DFT results

Calculations on gaseous AsMe2(NiPr2) (name: (diisopropylamino)dimethylarsine) with ωB97X-D3(BJ) yield a Hirshfeld charge q(As) of 0.23 e, a sum of Hirshfeld atomic charges within each CH3 ligand of -0.06 e and a summed Hirshfeld atomic charges of the diisopropylamido ligand of -0.11 e.